Computed values

## CaAl2Ge2 in #164, gallium substituting for aluminum (Ga_Al), site fraction 1/12
DFT-LDA results
average DOS within approximately ±0.4 eV of the Fermi level: 0.137 states/eV per atom

## Hf2TiC3 in #164
optB88-vdW results
average DOS within approximately ±0.4 eV of the Fermi level: 0.151 states/eV per atom

## ordered Ta0.5Nb0.5S2 in #194, neutral tantalum vacancy (V_Ta), 36 atoms per supercell
rev-vdW-DF2 results
average DOS within approximately ±0.4 eV of the Fermi level: 0.525 states/eV per atom

## Pt3S2Se4 in #164, neutral selenium-on-platinum antisite (Se_Pt) (next to 3 S and 3 Se), 36 atoms per supercell
PBE+D3(BJ) results
remark: doubtful: the average over energy may be far from the value at the Fermi level itself, and can even change the other way
average DOS within approximately ±0.4 eV of the Fermi level: 0.234 states/eV per atom

## TaVC2 in #166, zirconium substituting for tantalum (Zr_Ta), site fraction 1/7
r2SCAN meta-GGA results
average DOS within approximately ±0.4 eV of the Fermi level: 0.410 states/eV per atom

## MoSiC2 in #186
RPBE results
remark: doubtful: the average over energy may be far from the value at the Fermi level itself, and can even change the other way
average DOS within approximately ±0.4 eV of the Fermi level: 0.509 states/eV per atom

## ordered PdTe0.5Se1.5 in #7
r2SCAN+rVV10 results
average DOS within approximately ±0.4 eV of the Fermi level: 0.568 states/eV per atom

## Si2CGe in #160, antimony substituting for silicon (Sb_Si) (3-fold site), 12.5% Sb doping
GFN1-xTB (tight binding) results
average DOS within approximately ±0.4 eV of the Fermi level: 0.221 states/eV per atom